## clean (110) surface of molybdenum, band of the in-plane vibration of H bonded to three Mo (mixed with the up-and-down vibration of H bonded to three Mo; the 3rd highest in wavenumber of 3 such; one mode per cell) at the reacting site after the step SiH2* → SiH* + H* (earlier: SiH4 dissociates at its bond to H, then the fragment gives H to the face), 1.1 nm² cell
r²SCAN+rVV10 results
remark: such values missed their lab check in r2SCAN+rVV10; the product may have lower forms
harmonic wavenumber: 803 cm-1
harmonic wavenumber with D in place of H: 568 cm-1

## (101) surface of α-cristobalite SiO2 with 4.9 Q³ silanols/nm², band of the bend of CH bonded to two C and Hf (mixed with the bend of OH bonded to Si; skeletal bend at CH bonded to two C and Hf; the 5th highest in wavenumber of 5 such; 9 modes per cell) at the reacting site after the step O-Hf(C5H5)2Cl* + H2O → O-Hf(C5H5)2(OH)* + HCl (earlier: HfCp2Cl2 binds at O-H and loses Cl as HCl), 1.6 nm² cell
rev-vdW-DF2 results
remark: such values missed their lab check in r2SCAN+rVV10; the product may have lower forms
harmonic wavenumber (intensity-weighted mean): 815 cm-1

## clean (111) surface of rhodium, band of the in-plane vibration of H bonded to three Rh (the higher in wavenumber of 2 such; one mode per cell) at the reacting site after the step H2O → OH* + H* (H2O dissociates at a bond to H), 1.0 nm² cell
DFT (PBEsol) results
remark: such values missed their lab check in r2SCAN+rVV10; the product may have lower forms
harmonic wavenumber: 818 cm-1

## zinc-blende GaAs [F-43m], Be on Ga's site next to a vacancy of Ga, charge -1, Cs symmetry, local vibrational mode: the highest of 3
r2SCAN meta-GGA results
remark: the ground state's spin is unsure; a nearby empty level may soften the modes too much
harmonic wavenumber: 471 cm-1
harmonic wavenumber (64-site cell, one k-point): 485 cm-1

## β-Si3N4(0001) covered with NH2 (6.0 nm⁻²) and NH (6.0 nm⁻²), band of the C-C stretch of CH bonded to two C and Ru (the lower in wavenumber of 2 such; one mode per cell) at the reacting site after the step N-H* + RuCp2 → N-Ru(C5H5)* + CpH, 1.5 nm² cell
rev-vdW-DF2 results
remark: such values missed their lab check in r2SCAN+rVV10; the product may have lower forms
harmonic wavenumber: 1093 cm-1

## Si(111) surface with all other sites capped by H, band of the symmetric Si-H stretch of SiH2 bonded to two Si (one mode per cell) at the reacting site after the step Si2H6(g) → Si2H5* + H* (at two neighbouring top atoms (bare Si and bare Si)), 1.2 nm² cell
DFT (PBEsol) results
remark: the product may have lower forms
harmonic wavenumber: 2108 cm-1

## beta-Ga2O3, complex formed by interstitial O and a substitutional Ge impurity at the Ga site, charge +1, at a 6-fold site of Ga and a 3-fold site of O, C1 symmetry, local vibrational mode: the only one, mainly a stretch of O-O
HSE06 at r²SCAN's lattice results
remark: its lab check passed, but had no case like this
harmonic wavenumber: 1132 cm-1

## amorphous InGaZnO4 with 6.9 OH/nm², band of the Ga-O stretch of OH bonded to Ga (one mode per cell) at the reacting site before the step O-H* + Si2Cl6 → O-Si(SiCl3)Cl2* + HCl (SiCl3 = trichlorosilyl), 1.2 nm² cell
DFT (PBEsol) results
remark: such values missed their lab check in r2SCAN+rVV10; one small patch, and a learned potential made the glass
harmonic wavenumber: 669 cm-1

## uncovered InP(110), band of the symmetric C-H stretch of CH3 bonded to Si (3 modes per cell) at the reacting site after the step SiMe3(NMe2) → SiMe3* + NMe2*, 1.5 nm² cell
DFT (PBEsol) results
remark: the product may have lower forms
harmonic wavenumber (intensity-weighted mean): 2913 cm-1

## Ru(0001) + 1/4 ML O (hcp hollows, 2×2), band of the Ru-O stretch of O bonded to Mo and Ru (one mode per cell) at the reacting site after the step MoO2Cl2 → MoO2Cl* + Cl*, 1.0 nm² cell
r²SCAN+rVV10 results
remark: such values missed their lab check in r2SCAN+rVV10; the product may have lower forms
harmonic wavenumber: 360 cm-1

## α-Al2O3(0001) (hydroxylated, bridging OH: 15.3 nm⁻²), band of the Al-O stretch of OH bonded to two Al and Hf (one mode per cell) at the reacting site before the step O-HfCl3* + H2O → O-HfCl2(OH)* + HCl (earlier: HfCl4 binds at O-H and loses Cl as HCl), 1.4 nm² cell
rev-vdW-DF2 results
remark: such values missed their lab check in r2SCAN+rVV10; less sure, as it couples to atoms that were held
harmonic wavenumber: 615 cm-1

## Ga1 P1, complex formed by a substitutional N impurity at the P site and a substitutional Mg impurity at the Ga site, charge -1, C3v symmetry, local vibrational mode: the 2nd highest of 3, mainly a stretch of Mg-N
RPBE at r²SCAN's lattice results
harmonic wavenumber (64-site cell, one k-point): 509 cm-1

## 4H-SiC [P63mc], complex formed by a substitutional vanadium impurity at the Si site and antisite C on the Si sublattice, 4H polytype, charge +1, Cs symmetry, local vibrational mode: the 2nd highest of 6 found about its light atoms, mostly of atoms other than the defect's C, in a phonon gap
HSE06 at r²SCAN's lattice results
remark: its lab check passed, but had no case like this; the defect has a further local mode, which wasn't calculated
harmonic wavenumber: 731 cm-1

## hydroxylated (001) surface of monoclinic HfO2 with 7.6 bridging OH groups per nm², band of the bend of OH bonded to two Hf (mixed with the antisymmetric Hf-O stretch of O bonded to three Hf; the 4th highest in wavenumber of 4 such; one mode per cell) at the reacting site after the step O-H* + O-HfCl3* → (O)2HfCl2* + HCl (earlier: HfCl4 binds at O-H and loses Cl as HCl; one surface proton had also moved), 1.1 nm² cell
rev-vdW-DF2 results
remark: such values missed their lab check in r2SCAN+rVV10; the product may have lower forms
harmonic wavenumber: 670 cm-1

## W(110)-(2×1)-O with O in threefold hollows at half-monolayer coverage, band of the rock of CH3 bonded to N (mixed with the antisymmetric N-C stretch of CH3 bonded to N; the 3rd highest in wavenumber of 3 such; 2 modes per cell) at the reacting site after the step SiMe3(NMe2) → SiMe3* + NMe2*, 1.1 nm² cell
DFT (PBEsol) results
remark: such values missed their lab check in r2SCAN+rVV10; the product may have lower forms
harmonic wavenumber (intensity-weighted mean): 1068 cm-1